DFT results

With r2SCAN, we obtain for FeCo14Zn (Amm2, no. 38) a DOS at the Fermi level of 0.80 per eV per atom. With r2SCAN, we obtain for Ba12Au6N (R-3, no. 148) a DOS at the Fermi level of 0.66 per eV per atom. With r2SCAN, we obtain for Sc2ZrRh3Si3 (Amm2, no. 38) a DOS at the Fermi level of 0.48 per eV per atom. Calculations on KReCl6 (F-43m) with r²SCAN+rVV10 yield a DOS at the Fermi level of 0.60 per eV per atom. Calculations on W2Ir3B5 (Imm2, no. 44) with r2SCAN yield a DOS at the Fermi level of 0.27 per eV per atom. With r2SCAN, we obtain for BaRhIrCu (R3m, no. 160) a DOS at the Fermi level of 0.63 per eV per atom. Calculations on Zr2As3Se (P4mm) with r2SCAN yield a DOS at the Fermi level of 0.20 per eV per atom. With r2SCAN, we obtain for PtAu2Sn3 (R-3c, no. 167) a DOS at the Fermi level of 0.34 per eV per atom. Calculations on SrPtGa2 (Cmcm) with r2SCAN yield a DOS at the Fermi level of 0.43 per eV per atom. Calculations on Sc2NiPt (Fm-3m, no. 225) with r2SCAN yield a DOS at the Fermi level of 0.61 per eV per atom. With r2SCAN, we obtain for Y6C3OS2 (C2/m, no. 12) a DOS at the Fermi level of 0.014 per eV per atom. Calculations on Pd2Pt3Cu (C2/c, no. 15) with r2SCAN yield a DOS at the Fermi level of 1.29 per eV per atom.